Computed values

formula & symmetry & case & method & result \\
\hline
In$_2$Ga$_5$As$_7$ & R3m & - & GFN1-xTB (tight binding) & lowest optical phonon at the zone centre (negative if imaginary) 19.21 cm⁻¹ \\
AuAg2In & P-6m2 & - & PBEsol & lowest optical phonon at the zone centre (negative if imaginary) 48.94 cm⁻¹ \\
hexagonal diamond Sn & P63/mmc & -1% biaxial strain in the (11-20) plane & PBEsol & lowest optical phonon at the zone centre (negative if imaginary) 25.68 cm⁻¹ \\
Zn$_2$SSe & P6$_3$mc & +3% biaxial strain in the (0001) plane, other dimensions held & PET-OMat-S (machine-learned potential) & lowest optical phonon at the zone centre (negative if imaginary) 46.96 cm⁻¹ \\
mercury monobromide & I4/mmm & - & LDA & lowest optical phonon at the zone centre (negative if imaginary) 34.35 cm⁻¹ \\
PbZnSeTe & R3m & - & PET-MAD-S 1.6 (machine-learned potential) & lowest optical phonon at the zone centre (negative if imaginary) 30.68 cm⁻¹ \\
Hf$_3$TiS$_8$ & P$\bar{3}$m1 & - & rVV10 & lowest optical phonon at the zone centre (negative if imaginary) -51.86 cm⁻¹ \\
wurtzite indium monoarsenide & - & - & PET-OMAD-S (machine-learned potential) & lowest optical phonon at the zone centre (negative if imaginary) 40.42 cm⁻¹ \\
Al$_2$CS & R3m & -3% biaxial strain in the (0001) plane, other dimensions held & PBE & lowest optical phonon at the zone centre (negative if imaginary) 140.6 cm⁻¹; mean electronic relative permittivity 7.077; long-wavelength refractive index (mean over directions) 2.660 \\
BaMg$_2$Bi$_2$ & P$\bar{3}$m1 & - & LDA & lowest optical phonon at the zone centre (negative if imaginary) 52.15 cm⁻¹ \\
Zn$_2$STe & P3m1 & - & PBEsol & lowest optical phonon at the zone centre (negative if imaginary) 48.02 cm⁻¹ \\
InGaAlN$_3$ & Cm & - & PET-MAD-S 1.6 (machine-learned potential) & lowest optical phonon at the zone centre (negative if imaginary) 95.07 cm⁻¹ \\